Calculated properties

Li<sub>5</sub>PaSe<sub>5</sub> (C2/m)
functional: r²SCAN
n(Pa 6d) per atom summed over filled states: 2.9
n(Pa 5f) per atom summed over filled states: 1.7
protactinium 5f band centre (filled states only, valence band top at zero): -1.11 eV
n(Se 4p) per atom summed over filled states: 4.8
selenium 4p band centre (filled states only, valence band top at zero): -1.68 eV

MgAu6Ge (P4/mmm)
functional: r²SCAN
n(Au 5d) per atom summed over filled states: 9.7
barycentre of the filled part of the Au 5d band referenced to the Fermi energy: -4.58 eV
n(Ge 4s) per atom summed over filled states: 1.8
barycentre of the filled part of the Ge 4s band referenced to the Fermi energy: -7.99 eV
n(Ge 4p) per atom summed over filled states: 2.9
barycentre of the filled part of the Ge 4p band referenced to the Fermi energy: -3.85 eV